Simulation summary

compound & case & theory & minimum P-Ti distance [Å] & minimum P-Si distance [Å] & net Bader charge of the P solute atom [e] & expansion normal to the boundary relative to the clean boundary [Å] \\
\hline
P on Si sites of the (113) twin boundary in the C54 polymorph of TiSi2 & 1.4 solute atoms per square nanometre, a-axis shortest, c-axis longest & r2SCAN & 2.41 & 2.44 & -1.48 & 0.00 \\